Calculated properties

- trigonal Hf2NbSe3Te3 (P3m1), +1% biaxial strain in the (0001) plane: r²SCAN+rVV10 calculated energy gap 0.00 eV
- tetragonal ordered YSe0.8S0.2 (I4/mmm): PET-OMAD-S (machine-learned potential) heat of formation -1.91 eV per atom
- tetragonal HfCo8 (I4/mmm), spins ferromagnetic: DFT (PBEsol) magnetization M 1.19 μB/atom
- orthorhombic Ba4TiRuO8 (Cmmm): DFT (r2SCAN) calculated energy gap 0.27 eV
- trigonal VZrPtSe6 (P3m1): rev-vdW-DF2 magnetization M 0.13 μB/atom
- rhombohedral SrIn2O4 (R-3m): SCAN+rVV10 (remark: doubtful: it includes the strain energy of another functional's geometry) heat of formation -2.16 eV per atom
- tetragonal Pb5S2SeTe2 (I4mm), at 2 GPa: hybrid DFT (HSE06) atomic volume 29.6 Å³/atom
- tetragonal Cs4KCuO2Te (P4/mmm), on the lattice of Cs4KCuO2Se: evGW0@r²SCAN calculated Eg (direct) 2.058 eV
- monoclinic Te2I (C2/m), +2.25% shear strain between [001] and [010]: MVS calculated energy gap 1.12 eV [experimental value: unstrained Te2I (phase not stated): band gap 0.69 eV (single crystal, thermal gap from conductivity, electrical conductivity vs temperature)]
- Y3TaO7 (Cmcm), -1% biaxial strain in the (010) plane: DFT (PBEsol) conduction-band effective mass 1.19 mₑ
- orthorhombic TiNbMo3Al3 (Pmm2): DFT (LDA) calculated energy gap 0.00 eV
- tetragonal TaRu (P4/mmm), at 4 GPa: WC electronic density of states near the Fermi level (within about 0.2 eV) 0.995 states/eV per atom, avg. Fermi velocity vF 4.951 10⁵ m/s
- hexagonal EuCuBi (P6_3/mmc): SevenNet-0 (machine-learned potential) atomic volume 26.5 Å³/atom
- cubic Ni2SiO4 (Fd-3m), at 20 GPa: mBJ calculated energy gap 4.40 eV
- tetragonal ScVNO (P4/mmm): DFT (r2SCAN) atomic volume 10.5 Å³/atom
- hexagonal Y2CN2O2 (P6_3/mmc): WC heat of formation -2.27 eV per atom
- trigonal Fe3CoPdMn (P3m1): DFT (r2SCAN) magnetization M 2.40 μB/atom
- RuWO5 (C2/c): vdW-DF-cx electronic density of states near the Fermi level (within about 0.4 eV) 0.552 states/eV per atom
- tetragonal K2SrTa2O7 (I4/mmm): optB88-vdW heat of formation -3.16 eV per atom
- monoclinic Sc2Pb3Ge (Pm): PET-OMat-S (machine-learned potential) atomic volume 24.6 Å³/atom
- orthorhombic Ti5Ga6 (Cmmm): DFT (PBEsol) electronic density of states near the Fermi level (within about 0.4 eV) 0.687 states/eV per atom
- InScGe2O7 (C2): DFT (r2SCAN) density 4.921 g/cm3, ⟨dNN⟩ 1.814 Å, length of lattice vector a 6.662 Å, lattice parameter b 8.773 Å, c-axis lattice parameter 4.936 Å, conventional unit cell angle β 102.7 °
- triclinic SnTeS4 (P-1), +0.5% biaxial strain in the (100) plane: GW (G₀W₀@r²SCAN) calculated energy gap 1.50 eV
- tetragonal U2Cu4P5 (I4/mmm): DFT (PBEsol) atomic volume 15.0 Å³/atom